First-principles data

Calculations on aqueous [Ce(H2PO4)(OH)(H2O)6]²⁺ (dodecahedral, singlet, ligand bound by 1 phosphoryl O, protonated at phosphoryl O ×2; ligand, in any protonation state: phosphate) with ωB97M-V/SMD//B3LYP-D4 with no outer waters yield a Wiberg bond order from Ce to the ligand's phosphoryl O of 0.75, a Ce–hydroxido Wiberg BO of 1.36, a lowest Ce–O(H2O) WBI of 0.28 and a maximum Ce–OH₂ Wiberg bond index of 0.38.